Simulation summary

* NaScAs2O7 in C2, monoclinic: DD-RSH-CAM theoretical width of the largest electronic gap close to EF 8.262 eV, theoretical HOMO-LUMO gap 8.262 eV
* Ti4C2GeSn in P-6m2, hexagonal, Zn-for-Sn substitution, 1 out of 4: optB86b-vdW (remark: doubtful: it includes the strain energy of another functional's geometry) substitutional energy 0.08 eV
* intermetallic Pt9AuCu2 in P4/mmm, tetragonal, neutral Pt monovacancy (site 1 of 4), calculated in a cell of 48 atoms: HSE06 hybrid DFT average DOS within approximately ±0.4 eV of the Fermi level 0.584 states/eV per atom
* titanium niobium germanide (TiNb2Ge6) in C222, orthorhombic, (001) face, 6.8 Å thick layer: HSE06 hybrid DFT theoretical bandgap energy 0.00 eV
* Ti2NiB2 in P4/mbm: HSE06 hybrid DFT average DOS within approximately ±0.4 eV of the Fermi level 0.351 states/eV per atom
* barium ruthenium vanadium oxide (BaRuV2O8) in P-3m1, trigonal: rMS-RPBEl average DOS within approximately ±0.4 eV of the Fermi level 0.222 states/eV per atom, spin polarization ratio near the Fermi energy -86.90 %, highest spin moment of any atom 1.373 μB
* intermetallic Ti3TaW4(100) surface in Cmm2, orthorhombic, 7.9 Å thick layer: HSE06 hybrid DFT theoretical bandgap energy 0.00 eV
* intermetallic Ni3Au2CuSn6 in P-31m, trigonal: r2SCAN meta-GGA formation energy -0.16 eV atom⁻¹
* Sc3InN2 in P63/mmc, As substituting for N, 1 in 12: r2SCAN+SOC substitutional energy 3.24 eV
* intermetallic Be2Hf in P6/mmm, hexagonal, neutral N interstitial, calculated in a cell of 36 atoms: r2SCAN meta-GGA average DOS within approximately ±0.4 eV of the Fermi level 0.461 states/eV per atom
* Ca2MgPAs in Cmc21: DFT (PBEsol) formation energy -1.08 eV atom⁻¹
* Cd2Hg2SSe3 in Pm, neutral Cd vacancy (next to 1 S and 3 Se), 32-atom cell: r2SCAN meta-GGA theoretical width of the largest electronic gap close to EF 0.419 eV, theoretical HOMO-LUMO gap 0.000 eV
* FeCoPI in Pmm2, sheet, 1 layer: r2SCAN+rVV10 theoretical bandgap energy 0.00 eV
* nickel nitride (Ni8N) in Fm-3m, cubic, (111) face, 12.3 Å thick layer: r2SCAN+rVV10 average DOS within approximately ±0.2 eV of the Fermi level 1.188 states/eV per atom, spin polarization ratio near the Fermi energy -52.12 %, highest spin moment of any atom 1.000 μB
* strontium copper germanide (SrCu3Ge2) in P63/mmc, hexagonal, Ag-for-Cu substitution (7-fold site), 1 out of 18: HSE06 hybrid DFT average DOS within approximately ±0.4 eV of the Fermi level 0.333 states/eV per atom
* Zr6NO in R-3, rhombohedral, S-for-N substitution, 1 out of 4: DFT (PBEsol) substitutional energy 0.96 eV